Computed values

HSE gives NaSrP (P63/mmc) a theoretical bandgap of 1.5 eV.

GGA-PBE predicts that Na5Co2H13 (Amm2) has a theoretical bandgap of 1.5 eV.

r2SCAN+D4 gives C6H9PN2 (Cm) a theoretical bandgap of 4.5 eV.

GGA-PBE gives Li2BeBr4 (I-42m) a theoretical bandgap of 5.0 eV.